Y2(OH)2F4·3H2O [C2/m] was studied in r²SCAN+rVV10, where its volume equals 9.1 Å^3/atom.